According to AM05+U, LMP (LiMnPO4) (Cmcm) (remark: not the ground state) has a largest on-site spin moment of 4.648 Bohr magnetons. When LiMnPO4 (olivine, Pnma) is measured, the ordered moment is 5.2 μB (for Mn, neutron diffraction).

According to SOGGA, a thin film exposing the (11-20) face of HgGeS (~9 Å thick, outermost Ge replaced by Si) has a calculated smallest valence-to-conduction band gap at the same k-point of 0.893 eV.

At the optB86b-vdW level, IrGeP (Pmn2_1) (remark: doubtful: the gap is so narrow that the bands may be crossed or inverted) shows a calculated smallest valence-to-conduction band gap at the same k-point of 0.489 eV.

At the DFT (PBEsol) level, Sr2InSn (P2_1/m) shows a N(E) within ~0.4 eV of EF of 0.556 states/eV per atom.

At the HSE06 hybrid DFT level, the (100) surface of K2PtH4 (P42/mnm) (5.6 Å film) shows a calculated smallest valence-to-conduction band gap at the same k-point of 4.207 eV.

At the HISS level, a (010) film of CaPtGa2 (about 10 Å thick, with Eu for the outermost Ca) shows a N(E) within ~0.2 eV of EF of 0.380 states/eV per atom, a spin polarization P close to the Fermi level of -7.23 % and a largest on-site spin moment of 6.994 Bohr magnetons.

According to r2SCAN meta-GGA, HfCo2P2 (P-3m1) has an atomic volume of 13.7 Å3/atom.

According to r2SCAN meta-GGA, LaNiCu2 (R3m) has a formation energy from the elements of -0.19 eV/atom.

According to HISS+SOC, Cu4C4N4SeS3 (R3m) has an average electron effective mass of 0.50 m₀.

According to r2SCAN meta-GGA, O substituting for F (site 1 of 3) in NiBF5 (C2/c) (1 in 20) (remark: not the ground state) has a ΔE_sub of 2.89 eV.

At the MS-PBEl level, a neutral Ti-on-Co antisite in Ti2Co (I4/mcm) (24-atom cell, Co-rich) (remark: doubtful: it includes the strain energy of another functional's geometry) shows an energy of formation of 2.68 eV.

According to PET-MAD-S 1.6 (machine-learned potential), the neutral H_{i} defect in Zn3GaO4 (I-42m) (vs. pure elements, 32 atoms/cell) has an energy of formation of 0.34 eV.

At the HSE06 hybrid DFT level, TaRhNi4 (F-43m) shows a N(E) within ~0.4 eV of EF of 0.612 states/eV per atom.

At the DFT-LDA level, a two-dimensional (2D) nanosheet of SnGeSe2 (P2_1/c) (2-layer) shows an average electron effective mass of 0.25 m₀.

At the r2SCAN meta-GGA level, Mg3RhAg2 (P4/mmm) shows a cell length a of 3.166 angstrom, a cell parameter along the c axis of 10.12 angstrom, a volumetric mass density of 6.409 g cm⁻³, an avg. NN distance rNN of 2.772 angstrom and a separation of the closest pair of atoms of 2.675 angstrom.

At the rev-vdW-DF2 level, Au2SbF8 (C2/m) shows a mean interlayer d-spacing of 3.886 angstrom.

According to DFT-LDA, the Sb_{Ta} defect (next to 13 Ta and 1 Te) in a sheet of Ta5Te2 (on 1 of 20 sublattice sites) (remark: doubtful: it includes the strain energy of another functional's geometry) has a ΔE_sub of 0.40 eV.

At the DFT-LDA level, CuInSn (F-43m) shows a N(E) within ~0.2 eV of EF of 0.369 states/eV per atom and a Fermi velocity averaged over the Fermi surface of 11.91 10⁵ m/s.

According to DFT (PBEsol), the (11-20) surface of V2IrC (R3m) (7.1 Å film) has a surface energy σ of 3.50 J m-2.

At the HSE06 hybrid DFT level, Ga6N2As3Sb (Pmm2) (remark: doubtful: it includes the strain energy of another functional's geometry) shows a formation energy from the elements of -0.19 eV/atom.

At the DFT (PBEsol) level, Ta5AlSi2 (Fmmm) shows a N(E) within ~0.4 eV of EF of 0.294 states/eV per atom.

At the r²SCAN+SOC level, the Si_{As} defect in Sc3AsS2 (P-3m1) (on 1 of 4 sublattice sites) shows a ΔE_sub of 1.66 eV.

At the r2SCAN meta-GGA level, the neutral Ge_{Hf} defect in HfTiGe (I4/mmm) (30-atom host supercell) shows a N(E) within ~0.4 eV of EF of 0.758 states/eV per atom.

According to PBEsol+DMFT, Nb substituting for Ti in TiCo2Al2 (I4/mmm) (1 in 5) has a largest screened d-shell local moment in the paramagnetic phase of 0.615 Bohr magnetons and a maximum short-time (τ = 0) d-shell moment of 1.726 Bohr magnetons.

At the r2SCAN meta-GGA level, Bi substituting for Al in tetragonal AlPt3 (P4/mbm) (sublattice concentration 1/8) shows a cell length a of 5.536 angstrom, a cell parameter along the c axis of 7.878 angstrom, an avg. dopant–NN distance (10 neighbors) of 2.843 angstrom and a ΔV_atom/V_atom of 2.327 %.

According to DFT (PBEsol), the Cd_{In} defect (site 2 of 3) in In3B3P5As (P3m1) (on 1 of 9 sublattice sites) has a N(E) within ~0.4 eV of EF of 0.158 states/eV per atom.

According to DFT (PBEsol), the (001) surface of Gd2S3-type Y2O3 (Pnma) (12.8 Å film) has an E_vac − E_VBM of 4.04 eV.

At the r2SCAN meta-GGA level, Cs3Rb2AuBi2 (R-3m) shows a cell length a of 6.437 angstrom and a cell parameter along the c axis of 30.38 angstrom.

At the HSE12 level, N substituting for O in FrBe2BO3F2 (R32) (1 in 12) (remark: doubtful) shows a calculated largest gap near EF of 4.383 eV.

At the HISS level, the (11-20) face of Sc4Pt2CuZn (R-3m) (slab thickness = 6.9 Å) shows a N(E) within ~0.2 eV of EF of 0.563 states/eV per atom.

According to r2SCAN meta-GGA, the Sn_{In} defect in ZrPtPdIn (F-43m) (on 1 of 8 sublattice sites) has a cell length a of 6.595 angstrom, an avg. dopant–NN distance (8 neighbors) of 2.853 angstrom and a ΔV_atom/V_atom of 0.113 %.

At the PET-OMat-S (machine-learned potential) level, Zr6CN3 (C2) shows a shear modulus (VRH average) of 104.4 GPa, an E_Hill of 260.6 GPa, a highest Γ-point phonon frequency of the simulation cell of 570.0 cm^-1, an E_mix (ref. Zr3N2 and Zr3C2, both Immm) of -23.10 meV atom⁻¹, a polycrystalline Poisson's ratio ν (Hill average) of 0.248 and a polycrystalline longitudinal sound velocity of 6.840 km/s.